Computed values

Crystal & Symmetry & Case & Theory & Remark & Result \\
\hline
LaAg$_{2}$Pt$_{3}$ & Cmmm & - & BEEF-vdW & - & average DOS within approximately ±0.2 eV of the Fermi level 0.382 states/eV per atom \\
Pd2Au3In3 & P-62m & - & AM05 & - & average DOS within approximately ±0.2 eV of the Fermi level 0.240 states/eV per atom \\
Ti$_{2}$Au$_{2}$CuZnAl$_{2}$ & P-4m2 & - & GAM & - & average DOS within approximately ±0.2 eV of the Fermi level 0.793 states/eV per atom \\
Sr$_{2}$Li$_{2}$CoO$_{2}$S$_{2}$ & I4/mmm & +1.5% uniaxial strain along [001] & r²SCAN+SOC & - & average DOS within approximately ±0.2 eV of the Fermi level 0.292 states/eV per atom; largest local spin magnetic moment μ$_{spin}$ 2.036 μB; largest magnitude of the atomic orbital moment μ$_{L}$ 0.079 μB \\
LaHfPd$_{2}$Ga$_{2}$ & P-3m1 & - & r2SCAN & - & average DOS within approximately ±0.2 eV of the Fermi level 0.734 states/eV per atom; direction-averaged Drude plasma frequency 3.827 eV; Drude ħω_p (ab-plane component) 4.229 eV; bare c-axis plasma frequency ω$_{p}$,c 2.858 eV; bulk resistivity × MFP, directional mean 15.07 10⁻¹⁶ Ω m²; in-plane ρλ product 14.10 10⁻¹⁶ Ω m² \\
BaCu$_{2}$ & P6/mmm & - & HSEsol & - & average DOS within approximately ±0.2 eV of the Fermi level 0.414 states/eV per atom; average Fermi velocity 5.122 10⁵ m/s; modulus of rigidity (Hill average) 19.40 GPa; modulus of elasticity (Hill average) 50.07 GPa; c$_{11}$ 69.11 GPa; c$_{12}$ 30.70 GPa \\
IrNiIn$_{4}$ & P4/mmm & - & HSE06 & - & average DOS within approximately ±0.2 eV of the Fermi level 0.393 states/eV per atom \\
YNiCuSi$_{2}$ & I-4m2 & - & r²SCAN+rVV10 & - & average DOS within approximately ±0.2 eV of the Fermi level 0.365 states/eV per atom \\
MgCdPt2In2 & P-4m2 & +2% biaxial strain in the (001) plane & HSE06 & - & average DOS within approximately ±0.2 eV of the Fermi level 0.381 states/eV per atom; average of the two in-plane principal stresses (tension taken as positive) 1.821 GPa \\
Ta$_{4}$W$_{3}$Al & Pmmm & - & r2SCAN & - & average DOS within approximately ±0.2 eV of the Fermi level 0.511 states/eV per atom \\
BaCdCu2Zn & I-4m2 & - & PBEsol & doubtful: it relaxed to a cell whose proportions differ from the given one's by over 8% & average DOS within approximately ±0.2 eV of the Fermi level 0.468 states/eV per atom; modulus of rigidity (Hill average) 15.50 GPa; modulus of elasticity (Hill average) 42.56 GPa; c$_{11}$ 71.14 GPa; c$_{12}$ 40.30 GPa; c$_{13}$ 52.64 GPa \\
RhSn$_{2}$ & Fm-3m & +1% biaxial strain in the (001) plane & HSE06 & - & average DOS within approximately ±0.2 eV of the Fermi level 0.315 states/eV per atom; average Fermi velocity 9.818 10⁵ m/s; ΔE vs. the undeformed cell 2.438 meV atom⁻¹; average of the two in-plane principal stresses (tension taken as positive) 1.681 GPa \\
GaB$_{2}$NSb$_{2}$ & P3m1 & - & r2SCAN & - & average DOS within approximately ±0.2 eV of the Fermi level 0.075 states/eV per atom \\
Fe$_{3}$Rh & Pm-3m & - & rSCAN & not the ground state & average DOS within approximately ±0.2 eV of the Fermi level 1.022 states/eV per atom; average Fermi velocity 2.928 10⁵ m/s; spin polarisation near the Fermi level -66.10 %; largest local spin magnetic moment μ$_{spin}$ 3.074 μB \\
PtNO$_{2}$F$_{6}$ & Cmmm & at 6 GPa & optPBE-vdW & - & average DOS within approximately ±0.2 eV of the Fermi level 0.654 states/eV per atom; spin polarisation near the Fermi level -64.64 %; largest local spin magnetic moment μ$_{spin}$ 0.436 μB \\
NbZr2C & Cmcm & - & r2SCAN & - & average DOS within approximately ±0.2 eV of the Fermi level 0.806 states/eV per atom \\
SrIrRhO$_{6}$ & P312 & - & AM05 & - & average DOS within approximately ±0.2 eV of the Fermi level 0.842 states/eV per atom; spin polarisation near the Fermi level 16.40 %; largest local spin magnetic moment μ$_{spin}$ 0.482 μB \\
AuSn$_{2}$In & I-4m2 & - & r2SCAN & - & average DOS within approximately ±0.2 eV of the Fermi level 0.382 states/eV per atom; average Fermi velocity 10.77 10⁵ m/s; direction-averaged Drude plasma frequency 7.778 eV; Drude ħω_p (ab-plane component) 7.303 eV; bare c-axis plasma frequency ω$_{p}$,c 8.651 eV; bulk resistivity × MFP, directional mean 10.77 10⁻¹⁶ Ω m² \\
Nb$_{2}$VB$_{4}$ & Immm & - & r2SCAN & - & average DOS within approximately ±0.2 eV of the Fermi level 0.355 states/eV per atom \\
TiMoGe & Pmmn & - & optB88-vdW & - & average DOS within approximately ±0.2 eV of the Fermi level 0.630 states/eV per atom \\
PtSi$_{2}$ & Pnnm & - & PBEsol & - & average DOS within approximately ±0.2 eV of the Fermi level 0.329 states/eV per atom; modulus of rigidity (Hill average) 71.37 GPa; modulus of elasticity (Hill average) 187.3 GPa; Poisson's ratio (Voigt–Reuss–Hill average) 0.312; polycrystalline longitudinal elastic wave velocity v$_{l}$ 5.444 km s⁻¹; speed of sound (shear waves, polycrystal) 2.844 km s⁻¹ \\
PdCo$_{8}$ & I4/mmm & +1% biaxial strain in the (001) plane & HSE06 & doubtful: it relaxed to a cell whose proportions differ from the given one's by over 8% & average DOS within approximately ±0.2 eV of the Fermi level 0.238 states/eV per atom; spin polarisation near the Fermi level -27.80 %; largest local spin magnetic moment μ$_{spin}$ 2.220 μB; ΔE vs. the undeformed cell 0.963 meV atom⁻¹; average of the two in-plane principal stresses (tension taken as positive) 1.165 GPa \\
LaSc$_{2}$Ga$_{2}$ & I4/mmm & - & WC & - & average DOS within approximately ±0.2 eV of the Fermi level 0.902 states/eV per atom \\
hcp Ru & - & - & LDA (VWN)+SOC & - & average DOS within approximately ±0.2 eV of the Fermi level 0.805 states/eV per atom; average Fermi velocity 6.482 10⁵ m/s \\